Simulation summary

a-InGaZnO4 at a low density of 5.53 g/cm³, In atom (bonded to 6 O; 3.82 Å from the defect) at an O vacancy (charge +2; the missing O was bonded to 1 In, 1 Ga and 1 Zn; nearest metals Zn at 2.4 Å, In at 2.5 Å, Ga at 2.7 Å, Zn at 3.0 Å and In at 3.2 Å); r²SCAN (remark: such values missed their lab check, which had only other elements; a learned potential made the glass); quadrupole coupling C_Q of ¹¹⁵In -179 MHz; field-gradient asymmetry η 0.43